Computed values

Crystal	Symmetry	Case	Method	Result
ZrGeO4	P2/c, monoclinic	-	rigid-ion Morse (force field)	Hill-averaged shear modulus GH 59.55 GPa; aggregate Young's modulus Y (VRH) 162.9 GPa; Poisson's ratio νH in the Hill approximation 0.367; polycrystalline P-wave velocity 7.418 km/s; speed of sound (shear waves, polycrystal) 3.395 km/s; ΘD (elastic) 494.7 K
InAlN2	P-4m2	on the lattice of GaAlN2	PET-MAD-S 1.6 (machine-learned potential)	Hill-averaged shear modulus GH 74.66 GPa; aggregate Young's modulus Y (VRH) 207.7 GPa; stiffness matrix element C11 468.4 GPa; stiffness matrix element C12 191.1 GPa; stiffness matrix element C13 296.6 GPa; stiffness matrix element C33 354.1 GPa